Calculated properties

With r2SCAN+rVV10//rev-vdW-DF2, we obtain for the reaction Al(iPr-amd)I2* → Al(iPr-amd)I* + I* on Al/Cu-terminated θ-CuAl2(101) (iPr-amd: N,N'-diisopropylacetamidinate) (remark: the same calculation in rev-vdW-DF2 missed its lab check) a reaction barrier measured from the adsorbed reactant of 0.10 eV and a TS energy vs. gas-phase reactant of -1.41 eV.
Calculations on a neutral N atom on Si's site in H-covered 4H-SiC(11-20) (1.07 nm² cell) with r2SCAN+rVV10 yield a ⟨d(N–host)⟩, top layer, site's H removed of 1.53 Å.
Calculations on self-trapped holes (a peroxide at charge +2) in amorphous Ga-Zn oxide (Ga:Zn = 1:5) (mean over sites at the top of the valence band) with HSE06 (remark: a learned potential made the glass; not checked against measurements, and a related check on crystals missed) yield an ε(+2/0) − E_v of 0.70 eV.
Calculations on F on O's site next to Mg on Hf's site in monoclinic HfO2 [P21/c] (charge 0, spin 1/2, on the O site with 3 Hf at a mean 2.08 Å, about C1 symmetry, nucleus: F with 1 Mg at 2.07 Å and 2 Hf at 2.14 to 2.23 Å, part of the defect, 2.72 Å from the atom with the most spin) with HSE06 (remark: this charge is never the stable one; in a test radical the isotropic part was over 25% off the all-electron value) yield a ¹⁹F hyperfine A-tensor eigenvalue with the smallest absolute value of -1.94 MHz, a principal fluorine-19 hyperfine coupling of intermediate magnitude of -2.38 MHz, a largest-magnitude principal value of the ¹⁹F hyperfine tensor of 17.9 MHz and a core-polarisation correction to a_iso(¹⁹F) of -2.55 MHz.
Calculations on the nearest metal to an H on metal at an O vacancy holding two H (charge 0) in amorphous ternary oxide containing gallium and zinc in a mole ratio of 1 to 2 with r2SCAN ΔSCF (remark: not checked against measurements; a learned potential made the glass; some sites include a lasting rearrangement of the glass) yield a Zn 2p BE shift vs. the defect-free film's Zn mean (highest of 7 sites occupied by Zn) of 0.65 eV and a 1-sigma scatter of the Zn 2p core-electron binding energy shift (ΔCEBE) across 7 sites where the atom concerned is zinc of 0.39 eV.
With harmonic transition-state theory on rev-vdW-DF2, we obtain for the reaction Hf(NH2)(Cp)* → Hf(Cp)* + NH2* on Hf/N-terminated HfN(100) (remark: this method missed its lab check on barriers) a log10(k_1/s⁻¹), forward step, T = 200 °C of -2.7, a log10(k_1/s⁻¹), forward step, T = 300 °C of 0.1, a log10(k_1/s⁻¹), forward step, T = 400 °C of 2.0 and a lg(k_rev/s⁻¹) at 300 °C, site-normalised, unit coverages of 11.0.
Calculations on IrF6 on Ir(111) with 7.8 preadsorbed O atoms per nm² (slab area 1.03 × 10⁻¹⁴ cm² per cell) with r2SCAN+rVV10//rev-vdW-DF2 (remark: the same calculation in rev-vdW-DF2 missed its lab check on clean surfaces) yield a chemisorption or physisorption energy (negative if bound) of -2.15 eV and a change in adsorbate binding energy from the clean surface (positive = weakened, negative = strengthened) of 0.76 eV.
With DD-PBE0 on HSE06 geometries, we obtain for a N vacancy defect paired with S incorporated on the N sublattice (VN–SN) in wurtzite AlN [No. 186] (charge +1, spin 1/2, about C1 symmetry, nucleus: Al with 3 N at 1.87 to 1.91 Å, 3.11 Å from the atom with the most spin) a ²⁷Al C_Q of 8.36 MHz and a Voronoi spin population of the atom of 0.145 electrons.
Calculations on the band of the N-C stretch of CH3 bonded to N (one mode per cell) at the reacting site after the step NMe2* → NMe* + CH3* (earlier: NMe2 is adsorbed alone) on pristine Mo(110) slab (computational cell 1.1 nm² in area) with PBEsol (remark: not checked against measurements; the product may have lower forms) yield an infrared intensity per cell for polarization perpendicular to the surface of 11 km/mol.
Calculations on the reaction Zn-O + HBr → Zn-Br + H-O of one molecule with one Zn-O bond in vitreous InGaZnO4 (lowest identified by screening such bonds) with PBE0-D3(BJ) on r2SCAN+rVV10 geometries (remark: the same calculation in r2SCAN+rVV10 missed its lab check on reaction energies; a learned potential made the glass; the search is unsure in glasses with a metal; the attacked bond doesn't fully break) yield a ΔE_rxn (vs. free molecule + empty glass, negative = favourable) of -1.07 eV.
Calculations on Y-substituted SrZrO3 perovskite (2 Y replacing Zr, 1 O vacancy, 8-f.u. cell) (lowest-energy configuration found, zero stress, space group Pm, pseudocubic axes with a ≤ b ≤ c) with PBEsol on r2SCAN+rVV10 geometries (remark: not checked against measurements) yield an average yttrium Born charge along a of 2.92 e, an average Z*_bb(Y) of 4.36 e, a mean Born effective charge Z*_cc of Y of 4.41 e, an average oxygen Born charge along a of -2.66 e, an average Z*_bb(O) of -2.71 e and a mean Born effective charge Z*_cc of O of -2.71 e.
Calculations on Ni on Ir's site at the antiphase boundary on (110) in AlIr [No. 221] (fault vector 1/2[1-11], slid laterally off the ideal configuration) with r²SCAN (remark: not checked against measurements; the reference site may not be converged) yield an E_seg at the site nearest the fault plane, negative for binding of -0.303 eV.